First-principles data

formula, symmetry, case, method, result
rhombohedral YOF, -, Ru on the Y site (Ru_{Y}), DD-RSH-CAM, "distance from the Ru atom to its nearest neighbour, O (charge 0) 1.88 Å; displacement of the Ru atom from the lattice site (charge 0) 0.85 Å; distance from the Ru atom to its nearest neighbour, O (charge -1) 1.97 Å; displacement of the Ru atom from the lattice site (charge -1) 1.00 Å; distance from the Ru atom to its nearest neighbour, O (charge -2) 2.04 Å; displacement of the Ru atom from the lattice site (charge -2) 1.10 Å"
rhombohedral LaAlO3, R-3c, Ru on Al's site, r2SCAN, "distance from the Ru atom to its nearest neighbour, O (charge 0) 2.00 Å; displacement of the Ru atom from the lattice site (charge 0) 0.00 Å; distance from the Ru atom to its nearest neighbour, O (charge -1) 2.05 Å; displacement of the Ru atom from the lattice site (charge -1) 0.00 Å"